{"compound": "gaseous GaH2F", "method": "HSE06-D3(BJ)//r2SCAN+rVV10", "remark": "only r2SCAN+rVV10 has a lab check's verdict", "dimer formation energy from two monomers per dimer, negative if bound [eV]": -1.66}
{"compound": "gaseous AlF2(NMe2)", "method": "rev-vdW-DF2//r2SCAN+rVV10", "remark": "only r2SCAN+rVV10 has a lab check's verdict", "dimer formation energy from two monomers per dimer, negative if bound [eV]": -2.79}
{"compound": "gaseous InF2I", "method": "RPBE//r2SCAN+rVV10", "remark": "only r2SCAN+rVV10 has a lab check's verdict", "dimer formation energy from two monomers per dimer, negative if bound [eV]": -1.40}